{"formula": "a shorted capacitor of polar (Pca21) HfO2 (001) between RuAl(110) electrodes", "case": "8 cation planes thick, CsCl-type RuAl strained to fit the film, abrupt single-domain model, polarization counted from cubic fluorite, polarized from bottom to top, with one O moved from the film's outermost layer into the electrode at the bottom interface, one per 79 Å², neutral cell, planes counted from the interface that the polarization points away from", "xc": "r2SCAN+rVV10", "remark": "not checked against measurements", "mean cation Bader charge in cation plane 1 [e]": 2.44, "mean cation Bader charge in cation plane 2 [e]": 2.65, "mean cation Bader charge in cation plane 3 [e]": 2.65, "mean cation Bader charge in cation plane 4 [e]": 2.65, "mean cation Bader charge in cation plane 5 [e]": 2.66, "mean cation Bader charge in cation plane 6 [e]": 2.66}
{"formula": "orthorhombic (Pca2_1) Hf₀.₅Zr₀.₅O₂(001) ferroelectric capacitor with Ti-terminated TiB₂(0001) electrodes at zero bias", "case": "8 cation planes thick, ordered alloy, AlB2-type TiB2 strained to fit the film, abrupt single-domain model, polarization counted from cubic fluorite, polarized from bottom to top, with one O moved from the film's outermost layer into the electrode at the bottom interface, one per 79 Å², neutral cell, planes counted from the interface that the polarization points away from", "xc": "r2SCAN+rVV10", "remark": "not checked against measurements", "mean cation Bader charge in cation plane 1 [e]": 2.12, "mean cation Bader charge in cation plane 2 [e]": 2.67, "mean cation Bader charge in cation plane 3 [e]": 2.67, "mean cation Bader charge in cation plane 4 [e]": 2.67, "mean cation Bader charge in cation plane 5 [e]": 2.67, "mean cation Bader charge in cation plane 6 [e]": 2.65}
{"formula": "MFM capacitor at 0 V (ferroelectric: Pca21 Hf₀.₅Zr₀.₅O₂ (111), both electrodes: Pt (111))", "case": "6 cation planes thick, ordered alloy, fcc Pt strained to fit the film, abrupt single-domain model, polarization counted from cubic fluorite, with 1/2 O added for each outermost cation at its top interface, polarized toward the top interface, planes counted from the interface that the polarization points away from", "xc": "r2SCAN+rVV10", "remark": "not checked against measurements; an electrode reconstructed; the film became distorted at an interface", "mean cation Bader charge in cation plane 1 [e]": 2.63, "mean cation Bader charge in cation plane 2 [e]": 2.67, "mean cation Bader charge in cation plane 3 [e]": 2.67, "mean cation Bader charge in cation plane 4 [e]": 2.67, "mean cation Bader charge in cation plane 5 [e]": 2.67, "mean cation Bader charge in cation plane 6 [e]": 2.63}
{"formula": "a shorted capacitor of wurtzite AlN (0001) between Al(111) electrodes", "case": "8 cation planes thick, fcc Al strained to fit the film, abrupt single-domain model, polarized from bottom to top, with one N vacancy in the layer of cation plane 3 from the bottom, one per 58 Å², neutral cell, planes counted from the interface that the polarization points away from", "xc": "r2SCAN+rVV10", "remark": "not checked against measurements; an electrode reconstructed", "mean cation Bader charge in cation plane 1 [e]": 2.40, "mean cation Bader charge in cation plane 2 [e]": 2.40, "mean cation Bader charge in cation plane 3 [e]": 2.17, "mean cation Bader charge in cation plane 4 [e]": 2.40, "mean cation Bader charge in cation plane 5 [e]": 2.40, "mean cation Bader charge in cation plane 6 [e]": 2.40}